Crystal	Symmetry	System	Functional	Mean distance to the nearest neighbour [Å]	Distance between the film's outermost nuclei [Å]	Shortest distance between two atoms [Å]
Pt7Ag5	C2/m	(001) surface, 13.7 Å film	DFT-r2SCAN	2.770	12.01	2.699